Computed values

Within DFT-r2SCAN, RbLaIn₂Br₆ (R3) is found to have a computed band gap of 3.12 eV.